Simulation summary

| crystal | space group | system | theory | remark | result |
|---|---|---|---|---|---|
| ordered In0.5Ga0.5AlO3 | R3 | neutral In vacancy (V_In), supercell of 40 atoms | PBE | - | net μ_spin per cell 2.998 μB; largest on-site spin moment 0.419 μB |
| ordered GaSe0.875S0.125 | Cm | sheet, layer count 1 | HSE06@PBE | doubtful | IP 6.37 eV |
| VNbO4(1 0 0) slab | Imm2 | 8.0 Å thick film | PBEsol | - | magnetization M 0.33 μB/atom |
| MoSeTe | Pm | - | rSCAN | - | calculated band-gap energy 0.81 eV |
| Ti3SnS8 | - | Bi substituting for Ti in a sheet, 1 in 9 | r²SCAN | - | ΔE_sub 4.46 eV |
| HfAl3 | C2/m | Zr-on-Hf substitution (Zr_Hf), 1 in every 8 substituted | PBEsol | - | unit cell dimension a 5.610 Å; length of lattice vector b 5.611 Å; unit-cell parameter c 8.994 Å; mean dopant-site bond length (CN = 12) 2.887 Å; ΔV/V (per-atom volumes) 0.200 % |
| MgCdSe2 | I-42d | (110) surface, 4.2 Å film | PBE+D3 | - | CBM depth below vacuum 3.59 eV |
| TaZrNb2W2 | Pmma | - | MACE-MPA-0 (machine-learned potential) | - | G_VRH 66.90 GPa; Hill Young's modulus E_H 179.1 GPa; highest zone-center phonon frequency of the computed cell 242.4 1/cm |
| PtNiSi2 | Pmn21 | (100) surface, 5.2 Å film | LDA | - | average nearest-neighbor distance 2.276 Å; film thickness measured between the outermost atomic centers 3.378 Å; shortest nearest-neighbor distance 2.212 Å |
| SnSi2 | Imm2 | - | r²SCAN | doubtful: it includes the strain energy of another functional's geometry | enthalpy of formation 0.13 eV per atom |
| Hg2ZnS2Se(11-20) slab | P3m1 | 8.3 Å thick film | HSE06 | - | IP 6.23 eV |
| MgSnN2(11-20) slab | R3m | 5.1 Å thick film | PBE | - | CBM depth below vacuum 4.48 eV |